First-principles data

According to r²SCAN, tetragonal AlRhMo2 (#123) has a cell volume per atom of 14.8 Å3/atom.